Calculated properties

At the PBEsol on r2SCAN geometries level, K migration by the vacancy mechanism in Zr (P63/mmc) (on Zr's site, paired with a vacancy of Zr) (remark: not checked against measurements) shows a migration barrier (in all three dimensions) of 0.95 eV, a top of the highest hop in which the guest moves (above the lowest guest-vacancy pair) of 0.95 eV and a solute-vacancy binding energy (positive if they attract) of 0.61 eV. According to HSE06, interstitial H near the interface of amorphous Al2O3 on ZnO(11-20) (5.5 Å into ZnO from interface 1, charge +1 configuration bonded to 1 O, charge -1 configuration bonded to 3 Zn) (remark: one site in one model; one charge is only metastable; this method missed its lab check; includes rebonding) has a mass-weighted displacement ΔQ between the charge states (+1/-1) of 7.4 amu^½ Å. At the r2SCAN ΔSCF on HSE06 geometries level, a Si atom (bonded to 3 Si at 2.34 to 2.43 Å; 2.1 Å from the defect's centre; 7.6 Å into the Si0.75Ge0.25 from the other interface) at a Si vacancy (charge -2; 7.6 Å into the Si0.75Ge0.25 from the interface) in a stack of pseudomorphic Si0.75Ge0.25 layer on the Si(001) substrate (remark: atoms' shifts narrowly missed their lab check; one small model of the interface; the frozen core made Si's shifts 12% too large in test molecules) shows a core-level Si 2p binding-energy shift (relative to the same atom without the defect) of -0.87 eV. According to r2SCAN with semicore states, a Ga atom (bonded to 4 O at 1.80 to 1.89 Å) in amorphous oxide of In and Ga in the atomic ratio 3:1 (quenched structure 5, no defects) (remark: such values missed their lab check; a learned potential made the glass) has a quadrupole coupling C_Q of ⁷¹Ga of 23.1 MHz. According to HSE06 (partly with r2SCAN force constants) + T-matrix, Mn substituting for Ge in zinc blende GeSi (ordered structure, neutral charge state, 3 unpaired electrons) (remark: not checked against measurements; leaves out scattering by the defect's spin or reorientation; rough, as its electronic state depends on the k-points; the real, disordered material conducts heat much less well) has a lowest resonant phonon-scattering frequency (sharp or broad, from the scattering phase shifts) of 1.9 THz. According to ωB97M-V/SMD//B3LYP-D4 with no outer waters, aqueous [Mn(C2O4)(H2O)4]⁺ (octahedral, quintet, ligand bound by 2 carboxyl O; ligand, in any protonation state: oxalate) has a HOMO energy of -10.461 eV, a LUMO energy (may be a diffuse state) of -1.798 eV, a continuum solvation energy of -505.9 kJ/mol and a dipole moment (about the center of mass) of 27.89 D. According to r²SCAN, decohesion at a (111) layer of tin atoms substituting for copper in copper (Fm-3m) (Γ_Sn = 2.01 nm⁻² (1 per 9 primitive 2D cells), cell charge q = 0, cleaved between atomic planes spaced by 2.06 Å) has a rigid separation energy (rigidly separated, far apart) of 2.789 J/m². According to PBEsol at r2SCAN's lattice, the Mg-N pair (Mg_Zr–N_O) in monoclinic zirconium dioxide (charge 0, at a 3-fold site of O, C1 symmetry, local vibrational mode: the only one, mainly a stretch of O-N) (remark: its lab check passed, but had no case like this) has a harmonic wavenumber of 1067 cm-1. At the r2SCAN+rVV10 level, one N2 molecule in TiSi2O6 with an amorphous structure (remark: not checked against measurements; a learned potential made the glass) shows a solution energy at the lowest site (from the free gas, negative if bound, median over 5 cells) of -0.30 eV and a solution energy at the lowest site with zero-point energy (from the free gas, negative if bound, median over 5 cells) of -0.28 eV. According to HSE06 on r2SCAN geometries, an O atom (bonded to 1 In, 1 Ga and 2 Zn; 2.54 Å from the defect) at interstitial H (charge -1; as a hydroxyl; nearest metals Zn at 2.4 Å, In at 2.6 Å, In at 2.7 Å, Ga at 2.9 Å and Zn at 2.9 Å) in amorphous In-Ga-Zn oxide (In:Ga:Zn = 1:1:2) (remark: such values missed their lab check; a learned potential made the glass; it may ionize in a larger cell; metals trap two of the electrons, and in HSE06 such forms are almost never as stable as charge +1; includes a lasting rearrangement of the glass) has a quadrupole coupling C_Q of ¹⁷O of 2.66 MHz. According to HSE06 (partly with r2SCAN force constants) + T-matrix and Boltzmann transport, Ga substituting for Sn in cassiterite (tin dioxide) (charge state +1, free-carrier scattering neglected, defect concentration 1 × 10²⁰ cm⁻³) (remark: the same calculation in r2SCAN missed its lab check on dopants that give free carriers) has a mean phonon-defect scattering rate from the mass change alone (1.5 THz) of 0.13 ns⁻¹, a mean phonon-defect scattering rate from the mass change alone (2 THz) of 0.45 ns⁻¹, a mean phonon-defect scattering rate from the mass change alone (3 THz) of 3.0 ns⁻¹, a mean phonon-defect scattering rate from the mass change alone (4 THz) of 17 ns⁻¹, a mean phonon-defect scattering rate from the mass change alone (6 THz) of 31 ns⁻¹ and a mean phonon-defect scattering rate from the mass change alone (8 THz) of 22 ns⁻¹. According to RPBE, Sb adatom at a close-packed Ag(100) step has an energy at the step's foot relative to the terrace of -0.074 eV. At the HISS + transition-state theory with r2SCAN prefactors level, interstitial H in amorphous In-Ga-Zn oxide (In:Ga:Zn = 2:1:1) (171-atom sample no. 7) (remark: a learned potential made the glass; the activation energy is too high, to judge by measurements) shows an activation energy of the defect's diffusivity (charge +1, 100 to 400 °C) of 1.03 eV and a log10 of the diffusivity's Arrhenius prefactor in cm²/s (charge +1, 100 to 400 °C) of -1.7. According to PBEsol on r2SCAN geometries, the Pd interstitial in titanium silicon carbide (P63/mmc) (remark: not checked against measurements) has a solution energy (against bulk Pd) of 0.51 eV. At the r2SCAN on r2SCAN+rVV10 geometries level, a C atom (in CH3O3S, which has no bond to the surface; bonded to 3 H and S) of reacted MeSO3H (split into CH3O3S (with no bond to the surface) and H (on N)) on amorphous Si2N2O surface bearing 1.7 NH2, 3.4 OH and 3.4 NH nm⁻² (at a coverage of 0.85/nm²) (remark: one small patch, and a learned potential made the glass; the surface is metastable, as it has a lower form; other products may be lower) shows a Bader charge of C (ground state) of -0.15 e, a Bader charge of C (with the core hole, counting its charge) of -1.19 e and an adsorbate's gain of Bader electrons with the core hole (which overstates the charge transfer) of 0.08. According to r²SCAN, Rh substituting for Zr in zirconium carbide (Fm-3m) (remark: not checked against measurements) has a solution energy (against bulk Rh and bulk Zr) of 4.62 eV. According to RPBE//rev-vdW-DF2, the reaction Hf(N(CH3)2)3* → Hf(N(CH3)2)2* + N(CH3)2* on Si-terminated HfSi(210) (axes b < c < a) (remark: the saddle has no imaginary mode on a rigid slab) has an activation barrier from the adsorbed reactant of 1.11 eV. According to binary-encounter-Bethe (BEB) theory on G0W0 levels//ωB97X-D3(BJ), gaseous MoMe (name: methylmolybdenum) (remark: not checked against measurements) has an electron-impact ionization rate coefficient (Maxwellian electrons, kT = 2 eV) of 1.2e-15 m³/s, an electron-impact ionization rate coefficient (Maxwellian electrons, kT = 3 eV) of 6.4e-15 m³/s, an electron-impact ionization rate coefficient (Maxwellian electrons, kT = 5 eV) of 2.8e-14 m³/s and an electron-impact ionization rate coefficient (Maxwellian electrons, kT = 10 eV) of 1.1e-13 m³/s. According to r2SCAN+rVV10, a substrate-free Hf0.5Zr0.5O2 film 6 cation layers thick, cut parallel to the (101) plane of the tetragonal P42/nmc crystal (indexed on a 3.6 × 3.6 × 5.2 Å cell, Hf and Zr in alternate planes, with 2 H2O taken up on each face, doped with 2 Gd for Hf and 1 O vacancy per 45 Å² cell, dopants in the outermost cation layer at the face with the higher vacuum level before doping) (remark: this method missed its lab check) has a segregation energy from the film's middle (negative if favorable) of -0.450 eV per Gd. At the TASK on r2SCAN geometries level, W-doped InGaZnO4 (R3m, 6.25% of Zn sites, 7.7×10²⁰ cm⁻³) (Ga/Zn layer-ordered crystal, charge-neutral dopants repeated periodically, cell at the pristine-host r2SCAN lattice, dopant site 3m, spin-orbit omitted) (remark: the same calculation in HSE06 missed its lab check) shows a calculated change in the band gap (undoped host with as many electrons in jellium) of -0.039 eV, a rise of the absorption edge (undoped host with as many electrons in jellium) of 1.337 eV, an optical effective mass (undoped host with as many electrons in jellium) of 0.503 m_e and a unscreened plasma energy (undoped host with as many electrons in jellium) of 2.05 eV. According to r2SCAN+rVV10, polar o-Hf0.5Zr0.5O2 with 12.5% of the cations replaced by Tb and 3.12% of the O sites left vacant as compensation (zero external stress, single Hf14Zr14Tb4O62 SQS cell, lowest-lying free (unconstrained) switching path found, 32-f.u. cell) (remark: not checked against measurements) has a switching barrier of 64.4 meV per formula unit. According to optB86b-vdW on r2SCAN geometries, vacancy-mediated migration of Cu in nickel disilicide (Fm-3m) (Ni-site substitutional–vacancy pair, vacancy also on the Ni site) (remark: not checked against measurements; an upper bound; activation energies built on it missed their lab check) has a migration barrier (in all three dimensions) of 2.94 eV and a top of the highest hop in which the guest moves (above the lowest guest-vacancy pair) of 2.31 eV. According to r2SCAN+rVV10, the reaction Ga-O + H2O → Ga-OH + H-O of one molecule with one Ga-O bond in InGaZnO4 with an amorphous structure (at one 1.91 Å bond picked for a low transition state, with the attacked Ga bonded to 5 O, and the leaving O to 2 Ga and 1 In at angles of 104° and 105° to the bond, with the molecule beside it, before it reacts) (remark: a learned potential made the glass; other bonds change too) has a Bader charge of the attacked Ga of 1.94 e, a Bader charge of the leaving O of -1.29 e, a Bader charge of the molecule's O of -1.34 e and a Bader charge of the transferred H of 0.64 e. According to HSE06 on r2SCAN geometries, an O atom (bonded to 3 In; 3.36 Å from the defect) at an O vacancy with one H 3.6 Å away (charge -1; as H on metal; the missing O was bonded to 3 In and 1 Zn; the metals nearest to the vacant site are In at 1.7 Å, In at 2.0 Å, In at 2.3 Å, In at 3.5 Å and In at 3.9 Å) in non-crystalline In–Ga–Zn oxide with [In]:[Ga]:[Zn] = 10:1:1 (remark: such values missed their lab check; a learned potential made the glass; it may ionize in a larger cell; metals trap two of the electrons, and in HSE06 such forms are almost never as stable as charge +1) has a quadrupole coupling C_Q of ¹⁷O of 6.16 MHz.